aqueous conversion of [Zr(C6H5O)(OH)(H2O)6]²⁺ (dodecahedral, singlet, ligand bound by 1 phenolic O) to [Zr(C6H5O)(OH)(H2O)5]²⁺ (pentagonal bipyramidal, singlet, ligand bound by 1 phenolic O), balanced by liquid water; ligand, in any protonation state: phenolate by ωB97M-V/SMD//B3LYP-D4 with no outer waters (remark: not checked against measurements) → standard Gibbs energy change (ΔG°, 25 °C) 11.9 kJ/mol
aqueous conversion of [WO(C2O4)3]²⁻ (pentagonal bipyramidal, singlet, ligand bound by 6 carboxyl O) to [WO2(C2HO4)2(C2O4)]²⁻ (octahedral, singlet, ligand bound by 4 carboxyl O, protonated at carboxyl O ×2), balanced by liquid water; ligand, in any protonation state: oxalate by ωB97M-V/SMD//B3LYP-D4 with no outer waters (remark: not checked against measurements) → standard Gibbs energy change (ΔG°, 25 °C) 23.0 kJ/mol
the aqueous conversion of [Fe(C6H9N3O2)(OH)(H2O)3]²⁺ (octahedral, sextet, ligand bound by 1 carboxyl O and 1 ring N, protonated at amine N and ring N) to [Fe(C6H10N3O2)(OH)2(H2O)3]²⁺ (octahedral, sextet, ligand bound by 1 carboxyl O, protonated at amine N and ring N ×2), balanced by liquid water; ligand, in any protonation state: L-histidinate by ωB97M-V/SMD//B3LYP-D4 with 12 explicit outer waters and a learned potential's vibrations (remark: not checked against measurements; unsure by about 10 kJ/mol) → standard Gibbs energy change (ΔG°, 25 °C) 4.0 kJ/mol
aqueous conversion of [Au(C10H13N2O8)(OH)]⁻ (distorted square pyramidal, singlet, ligand bound by 2 amine N and 2 carboxyl O, protonated at carboxyl O) to [Au(C10H12N2O8)]⁻ (square planar, singlet, ligand bound by 2 amine N and 2 carboxyl O), balanced by liquid water; ligand, in any protonation state: ethylenediaminetetraacetate by LC-ωPBE-D3(BJ)/SMD//B3LYP-D4 with no outer waters (remark: not checked against measurements) → standard Gibbs energy change (ΔG°, 25 °C) -10.8 kJ/mol